Simulation summary

BeSe(110) contacted by PrMg(100) by r2SCAN+rVV10 with HSE06 band edges (remark: this method failed a lab check: a barrier's change between two metals on one substrate; 4f levels left out) -> Schottky barrier Φn 0.991 eV, Schottky barrier Φp 2.34 eV
interface between Tl(0001) and Al₂O₃(01−12) (corundum type) by r2SCAN+rVV10 with HSE06 band edges -> Schottky barrier Φn 3.70 eV
Fm-3m Pb(111) on Fm-3m Li2O(111) by r2SCAN+rVV10 with HSE06 band edges (remark: this method failed a lab check: a barrier's change between two metals on one substrate) -> Schottky barrier Φn 4.70 eV, Schottky barrier Φp 1.97 eV
AlSb(001) contacted by Bi by r2SCAN with HSE06 band edges (remark: this method failed a lab check: a barrier's change between two contacts on one III–V crystal; this method failed a lab check: a barrier's change between two nitrides or other such compounds on Si or Ge) -> Schottky barrier Φn 0.939 eV, Schottky barrier Φp 0.632 eV
Nb₂Se₉(001) contacted by Mo₂N(001) by r2SCAN+rVV10 with HSE06 band edges (remark: this method failed a lab check: a barrier's change between two metals on one substrate) -> Schottky barrier Φn 0.521 eV, Schottky barrier Φp 0.967 eV
MgAs₄(101) contacted by SrRuO₃(010) by r2SCAN+rVV10 with HSE06 band edges (remark: this method failed a lab check: a barrier's change between two metals on one substrate) -> Schottky barrier Φn 0.909 eV, Schottky barrier Φp 0.493 eV
interface between RuAl(110) and orthorhombic perovskite-structured LaScO₃(100) by r2SCAN+rVV10 with HSE06 band edges -> Schottky barrier Φn 1.66 eV
Cmcm YGe(001) on Pmc21 InGaN2(010) [wurtzite (10-10)] by r2SCAN+rVV10 with HSE06 band edges (remark: this method failed a lab check: a barrier's change between two metals on one substrate) -> Schottky barrier Φn -0.173 eV, Schottky barrier Φp 1.77 eV
HfSiO₄(100) contacted by K(110) by r2SCAN+rVV10 with HSE06 band edges (remark: this method failed a lab check: a barrier's change between two metals on one substrate) -> Schottky barrier Φn 1.67 eV, Schottky barrier Φp 5.62 eV
Ga₂AsP(110) contacted by Ca by r2SCAN with HSE06 band edges (remark: this method failed a lab check: a barrier's change between two contacts on one III–V crystal; this method failed a lab check: a barrier's change between two nitrides or other such compounds on Si or Ge) -> Schottky barrier Φn 0.922 eV, Schottky barrier Φp 0.886 eV
I41md NbP(001) on P63/mmc ScAl3C3(10-10) by r2SCAN+rVV10 with HSE06 band edges (remark: this method failed a lab check: a barrier's change between two metals on one substrate) -> Schottky barrier Φn 0.454 eV, Schottky barrier Φp 0.276 eV
Ca₄Al₆O₁₃(100) contacted by bcc W(100) by r2SCAN+rVV10 with HSE06 band edges (remark: this method failed a lab check: a barrier's change between two metals on one substrate) -> Schottky barrier Φn 0.888 eV, Schottky barrier Φp 4.71 eV
a-Ti₀.₆Hf₀.₄O₁.₇₁N₀.₁₉/4H-SiC interface by r2SCAN with hybrid band edges (remark: a learned potential made the glass; this method failed a lab check: barrier for electrons) -> conduction band discontinuity (insulator relative to the semiconductor) -0.385 eV
CsAuCl₃(001) contacted by Nb₅B₆(010) by r2SCAN+rVV10 with HSE06 band edges (remark: this method failed a lab check: a barrier's change between two metals on one substrate) -> Schottky barrier Φn -0.132 eV, Schottky barrier Φp 0.971 eV
Cs₂PtCl₆(100) contacted by hexagonal NbN(10-10) by r2SCAN+rVV10 with HSE06 band edges (remark: this method failed a lab check: a barrier's change between two metals on one substrate) -> Schottky barrier Φn 2.13 eV, Schottky barrier Φp 1.03 eV
ferroelectric orthorhombic HfO₂(210) contacted by PdCoO₂(0001) by r2SCAN+rVV10 with HSE06 band edges (remark: this method failed a lab check: a barrier's change between two metals on one substrate) -> Schottky barrier Φn 2.48 eV, Schottky barrier Φp 3.57 eV
Ge(100) contacted by RhSi by r2SCAN with HSE06 band edges -> Schottky barrier Φn 0.635 eV, Schottky barrier Φp 0.0172 eV
interface between Ru(0001) and SiO₂(0001) (quartz type) by r2SCAN+rVV10 with HSE06 band edges -> Schottky barrier Φn 2.87 eV
Au(111) on ZrO2(001) (baddeleyite structure) by r2SCAN+rVV10 with HSE06 band edges -> Schottky barrier Φn 1.75 eV; vs expt.: Au on ZrO2: Schottky barrier for electrons = 3.5 eV (ALD film on (100) Si, internal photoemission)
InAs(110) contacted by LuRh₂(110) by r2SCAN+rVV10 with HSE06 band edges (remark: this method failed a lab check: a barrier's change between two metals on one substrate) -> Schottky barrier Φn -0.281 eV, Schottky barrier Φp 0.572 eV
MoSe₂(0001) contacted by Ti₃InN(111) by r2SCAN+rVV10 with HSE06 band edges (remark: this method failed a lab check: a barrier's change between two metals on one substrate) -> Schottky barrier Φn 0.589 eV, Schottky barrier Φp 0.812 eV
Bi(01-12) contact to single-layer BiOBr by r2SCAN+rVV10 with HSE06 band edges (remark: this method failed a lab check: a barrier's change between two contacts, against spectra) -> Schottky barrier Φn -0.268 eV, Schottky barrier Φp 3.38 eV
Pm-3m SrTl(100) on I-42d CuPN2(101) by r2SCAN+rVV10 with HSE06 band edges (remark: this method failed a lab check: a barrier's change between two metals on one substrate) -> Schottky barrier Φn 1.85 eV, Schottky barrier Φp 1.43 eV
cubic SrZrO₃(110) contacted by LaGa₂(10-11) by r2SCAN+rVV10 with HSE06 band edges (remark: this method failed a lab check: a barrier's change between two metals on one substrate) -> Schottky barrier Φn 0.790 eV, Schottky barrier Φp 4.06 eV
FeGa₃(001) contacted by Al(100) by r2SCAN+rVV10 with HSE06 band edges (remark: this method failed a lab check: a barrier's change between two metals on one substrate) -> Schottky barrier Φn 0.396 eV, Schottky barrier Φp 0.525 eV
TaS₂ contact to single-layer α-In₂Se₃ (octahedral In down) by r2SCAN+rVV10 with HSE06 band edges (remark: this method failed a lab check: a barrier's change between two contacts, against spectra) -> Schottky barrier Φn 0.656 eV, Schottky barrier Φp 0.882 eV
rhombohedral GeTe(11-20) contacted by hexagonal Co(0001) by r2SCAN+rVV10 with HSE06 band edges (remark: this method failed a lab check: a barrier's change between two metals on one substrate) -> Schottky barrier Φn 0.454 eV
Pm-3m ZrIr3(100) on Fm-3m YN(100) by r2SCAN+rVV10 with HSE06 band edges (remark: this method failed a lab check: a barrier's change between two metals on one substrate) -> Schottky barrier Φn 0.318 eV, Schottky barrier Φp 0.747 eV
MgTiO₃(0001) contacted by NbSe₂(0001) by r2SCAN+rVV10 with HSE06 band edges (remark: this method failed a lab check: a barrier's change between two metals on one substrate) -> Schottky barrier Φn 4.06 eV, Schottky barrier Φp 1.21 eV
BeTe(110) contacted by Ho by r2SCAN with HSE06 band edges (remark: this method failed a lab check: a barrier's change between two contacts on one III–V crystal; this method failed a lab check: a barrier's change between two nitrides or other such compounds on Si or Ge; 4f levels left out) -> Schottky barrier Φn 0.871 eV, Schottky barrier Φp 1.54 eV
GaSb(110) contacted by NbGe₂ by r2SCAN with HSE06 band edges (remark: this method failed a lab check: a barrier's change between two contacts on one III–V crystal; this method failed a lab check: a barrier's change between two nitrides or other such compounds on Si or Ge) -> Schottky barrier Φn 0.410 eV, Schottky barrier Φp 0.128 eV
Si(110) contacted by Ru₅Si₃(010) by r2SCAN+rVV10 with HSE06 band edges (remark: this method failed a lab check: a barrier's change between two metals on one substrate) -> Schottky barrier Φn 0.773 eV, Schottky barrier Φp 0.343 eV